| crystal | system | functional | remark | result |
|---|---|---|---|---|
| a-In–Ga–Zn–O with cation ratio In:Ga:Zn = 1:1:2 | Ga atom (neighbours O at 1.83, 1.84 and 1.97 Å; H at 1.61 Å; nearest metal Zn at 2.93 Å; 1.61 Å from the defect) at an O vacancy holding one H (charge 0; as H on metal; the missing O was bonded to 1 In, 1 Ga and 2 Zn; nearest metals Ga at 1.8 Å, Zn at 2.3 Å, In at 2.5 Å, Zn at 2.5 Å and Ga at 3.4 Å) | r2SCAN meta-GGA | a learned potential made the glass; this form is never the stable one in HSE06 | net s spin on the atom (in its PAW sphere) 0.018 electrons; net p spin on the atom (in its PAW sphere) 0.025 electrons; net d spin on the atom (in its PAW sphere) 0.003 electrons |
| dangling bond of N3≡Si• type near the Si3N4 interface with both polar faces of GaN | 5.1 Å into the amorphous Si3N4 from interface 2, the N face, (000-1), of GaN against Si3N4, total charge 0, reaction: among the atoms of Si-H + NH3, a step that breaks Si-H, Si-H and N-H and forms Si-H, Si-H and H-N | HISS | one path at one site in one model; not checked against measurements | energy of the initial state relative to the neutral passivated site alone and NH3 in the gas 0.72 eV; energy of the final state relative to the neutral passivated site alone and NH3 in the gas 0.72 eV |
| the reaction Ni(CH2CHCH2)* + H* → Ni* + CH3CHCH2* on Ni-terminated δ-Ni2Si(100) (axes b < a < c) | - | rev-vdW-DF2 | the saddle is only one stage's, and another may be higher; DFT didn't follow the whole path | Ni-C distance in the transition state (breaking bond) 2.01 Å; C-H distance in the transition state (forming bond) 1.52 Å; magnitude of the transition state's imaginary frequency (rigid slab) 703 cm-1; net Bader charge on the adsorbate in the transition state -0.29 e; zero-point correction to the forward barrier -0.02 eV |
| Mo-O bond breaking by HBr(aq) in MoO3 modeled as a MoO2(OH)-OMoO2OH cluster | 3 extra explicit H2O, [preassociated etchant] = 1 M, via initial coordination of the entering group to the metal | r²SCAN-D4/SMD//B3LYP-D4 | this method missed its lab check; the vibrations don't confirm a saddle; the metal has fewer neighbors than in many solids, so may react far more easily than its film; the metal may hold too few waters; ωB97M-V's barriers on metals are below measured ones; forms with a further bridge, which can be much lower, were left out | Gibbs energy barrier at 25 °C (largest rise from the reactants or any minimum reached first) 37.7 kJ/mol; log10 of the Eyring rate per bond in s⁻¹ (25 °C, 1 mol/L of preassociated etchant) 6.2 |